Calculated properties

1. adsorbate-free Si(001)-(2x1), band of the wag of SiH2 bonded to Ge and Si (one mode per cell) at the reacting site after the step Si2H6(g) → Si2H5* + H* (at neighbouring atoms of two dimers in one row (bare Si and bare Ge)), 2.4 nm² cell: rev-vdW-DF2 (remark: not checked against measurements; the product may have lower forms) IR band intensity per simulation cell (electric field along the surface normal) 20 km/mol
2. alpha-cristobalite SiO2 (101) surface carrying 4.9 × 10¹⁴ single silanols/cm², band of the antisymmetric C-H stretch of CH3 bonded to N (the higher in wavenumber of 2 such; 3 modes per cell) at the reacting site before the step O-Hf(C5H5)(NMe2)2* → O-HfH(C5H5)(NMe2)* + MeN=CH2 (earlier: HfCp(NMe2)3 binds at O-H and loses NMe2 as HNMe2), 1.6 nm² cell: r2SCAN+rVV10 (remark: not checked against measurements) IR band intensity per simulation cell (electric field along the surface normal) 5.0 km/mol